Task: estimate the PBEsol result for ordered AgAl0.5Ga0.5O2 (R-3m, no. 166).
Answer: formation enthalpy -1.65 eV atom⁻¹

Q: What does PET-OMAD-S (machine-learned potential) give for SrCu (I4/mmm, no. 139)?
A: The formation enthalpy is 0.05 eV atom⁻¹.

Q: What does rSCAN give for RbCuAlF6 (P312, no. 149) (remark: doubtful: it includes the strain energy of another functional's geometry)?
A: The formation enthalpy is -2.97 eV atom⁻¹.

Task: estimate the PBEsol result for CoNiAg2 (P-6m2).
Answer: formation enthalpy 0.38 eV atom⁻¹

Q: What does r²SCAN give for Cs2PtCl4IBr (I4mm)?
A: The formation enthalpy is -1.41 eV atom⁻¹.

Q: What does PBEsol give for Ti4MoCo (Cmmm, no. 65)?
A: The formation enthalpy is -0.17 eV atom⁻¹.

Q: What does r²SCAN-L give for Zr4InSiC2 (P-6m2, no. 187)?
A: The formation enthalpy is -0.80 eV atom⁻¹.

Q: What does HSE06 give for MgTa2S4 (Pnnm, no. 58)?
A: The formation enthalpy is -1.35 eV atom⁻¹.